DFT results

[r2SCAN meta-GGA] Ba2SbO5 [#62]: μ_0M_s = 0.092 T, spin polarization ratio at the Fermi level = -100 %
[r²SCAN+rVV10] La4CuSe3 [P2/c]: μ_0M_s = 0.018 T, spin polarization ratio at the Fermi level = -1 %
[r2SCAN meta-GGA] intermetallic NbNiRh2 [#123]: μ_0M_s = 0.14 T, spin polarization ratio at the Fermi level = -57 %
[r²SCAN+U] Mn3O2F4 [#31]: μ_0M_s = 1.45 T
[r2SCAN meta-GGA] BaSr3Mg [C2/m]: μ_0M_s = 0.006 T, spin polarization ratio at the Fermi level = 16 %
[r2SCAN meta-GGA] SrNiRuP2 (strontium nickel ruthenium phosphide) [#119]: μ_0M_s = 0.070 T, spin polarization ratio at the Fermi level = 32 %
[r2SCAN meta-GGA] Ba3ScGa2O8 [C2/m]: μ_0M_s = 0.054 T
[r2SCAN meta-GGA] intermetallic Co2Ni [#12]: μ_0M_s = 1.59 T, spin polarization ratio at the Fermi level = -69 %
[r2SCAN meta-GGA] intermetallic TaCrPt2 [#123]: μ_0M_s = 0.44 T, spin polarization ratio at the Fermi level = -26 %
[r2SCAN meta-GGA] ordered CoAs0.5P0.5 [#26]: μ_0M_s = 0.14 T, spin polarization ratio at the Fermi level = 53 %
[r²SCAN+U+rVV10] Cs3Mn2Br8 (cesium manganese bromide) [#166]: μ_0M_s = 0.22 T, spin polarization ratio at the Fermi level = 100 %
[r2SCAN meta-GGA] intermetallic Ti2FeRu [#123]: μ_0M_s = 0.037 T, spin polarization ratio at the Fermi level = 29 %